DFT results

[learned potential, on a structure that it relaxed and DFT didn't] (103)-oriented ScCoNi surface (space group Imma): nitrogen adsorption energy predicted by a machine-learning interatomic potential on a structure optimised by the potential rather than by DFT = -1.85 eV
[learned potential, on a structure that it relaxed and DFT didn't] YCuIn (space group P-62m), (11-21) surface: nitrogen adsorption energy predicted by a machine-learning interatomic potential on a structure optimised by the potential rather than by DFT = -1.85 eV